First-principles data

Q: What does RPBE on rescaled r²SCAN geometries give for carbon trapped by the silicon vacancy in ZrSi2 (space group Cmcm) (minimum-energy V_Si site, C neighbors: 2 Si) (remark: not checked against measurements)?
A: The binding energy of interstitial carbon to the vacancy excluding ZPE (positive for attraction) is 1.45 eV and the Eb(C–vacancy) for interstitial C (positive = bound, incl. r²SCAN ZPE) is 1.51 eV.

Q: What does DFT-r2SCAN give for carbon trapped by the nitrogen vacancy in V2N (space group P-31m) (most stable of the nonequivalent N vacancy sites, C neighboring 6 V) (remark: not checked against measurements; the lowest interstitial has a host atom off its site, which may take a high barrier to reach; in the undisturbed crystal it would dissolve less, bind to vacancies more strongly and perhaps move faster)?
A: The binding energy of interstitial carbon to the vacancy excluding ZPE (positive for attraction) is 2.22 eV and the E_bind(C_i–vacancy) incl. ZPE (attraction positive) is 2.22 eV.

Task: estimate the r²SCAN+rVV10 on rescaled r²SCAN geometries result for carbon trapped by the niobium vacancy in NbSi2 (space group P6_222) (C coordinated by 4 Si) (remark: not checked against measurements).
Answer: binding energy of interstitial carbon to the vacancy excluding ZPE (positive for attraction) 1.05 eV and Eb(C–vacancy) for interstitial C (positive = bound, incl. r²SCAN ZPE) 1.04 eV